Calculated properties

We ran PET-MAD-S 1.6+D3(BJ) (machine-learned potential) on CaIn2S2Te2 (space group C2) (remark: doubtful: the cell and its end members may not have kept one structure) and found that its energy of mixing ΔE_mix (reference states: CaIn2Te4 and CaIn2S4, both in space group I422) is 38.91 meV atom⁻¹.
We ran r2SCAN on CaIn2STe3 (space group C2) (remark: doubtful: the cell and its end members may not have kept one structure) and found that its energy of mixing ΔE_mix (reference states: CaIn2Te4 and CaIn2S4, both in space group I422) is 32.41 meV atom⁻¹.